DFT results

## a-GaZnO (Ga:Zn = 1:1), O atom (bonded to 1 Ga and 3 Zn; 2.58 Å from the defect) at interstitial H (charge -1; as a hydroxyl; nearest metals Zn at 2.4 Å, Zn at 2.5 Å, Ga at 2.6 Å, Ga at 2.8 Å and Zn at 3.0 Å)
r²SCAN results
remark: not checked against measurements; a learned potential made the glass; metals trap two of the electrons; includes a lasting rearrangement of the glass; without the cell's charged background, about 0.2 eV higher per unit of positive charge; with the core hole its sign may differ
initial-state O 1s binding-energy shift (relative to its element's mean in the defect-free film): -0.34 eV
initial-state O 1s binding-energy shift (relative to the same atom without the defect): -0.05 eV

## melt-quenched amorphous InGaZnO4 (quench rate 3 K/ps), O atom (bonded to 2 In and 1 Zn; 2.71 Å from the defect) at an O vacancy holding one H (charge -1; as H on metal; the missing O was bonded to 2 Ga and 2 Zn; nearest metals Ga at 1.6 Å, Zn at 1.7 Å, Zn at 2.0 Å, Ga at 2.5 Å and Zn at 3.4 Å)
r²SCAN results
remark: not checked against measurements; a learned potential made the glass; it may ionize in a larger cell; metals trap two of the electrons, and in HSE06 such forms are almost never as stable as charge +1; without the cell's charged background, about 0.2 eV higher per unit of positive charge; with the core hole its sign may differ
initial-state O 1s binding-energy shift (relative to its element's mean in the defect-free film): -0.74 eV
initial-state O 1s binding-energy shift (relative to the same atom without the defect): -0.31 eV

## amorphous In-Ga oxide (In:Ga = 1:2), O atom (bonded to 1 In and 2 Ga; 3.53 Å from the defect) at interstitial H (charge -1; as H on metal; nearest metals Ga at 1.7 Å, Ga at 1.9 Å, In at 3.3 Å, Ga at 3.4 Å and Ga at 3.4 Å)
r²SCAN results
remark: not checked against measurements; a learned potential made the glass; usually not the lowest form at this charge; without the cell's charged background, about 0.2 eV higher per unit of positive charge; with the core hole its sign may differ
initial-state O 1s binding-energy shift (relative to its element's mean in the defect-free film): -0.39 eV
initial-state O 1s binding-energy shift (relative to the same atom without the defect): -0.07 eV

## a-In–Ga–Zn–O with cation ratio In:Ga:Zn = 3:1:1, O atom (bonded to 2 In, 1 Ga and 1 Zn; 2.58 Å from the defect) at interstitial H (charge -1; as H on metal; nearest metals Zn at 1.6 Å, In at 1.9 Å, In at 2.3 Å, Zn at 3.0 Å and Zn at 3.5 Å)
r²SCAN results
remark: not checked against measurements; a learned potential made the glass; usually not the lowest form at this charge; without the cell's charged background, about 0.2 eV higher per unit of positive charge; with the core hole its sign may differ
initial-state O 1s binding-energy shift (relative to its element's mean in the defect-free film): 0.30 eV
initial-state O 1s binding-energy shift (relative to the same atom without the defect): -0.34 eV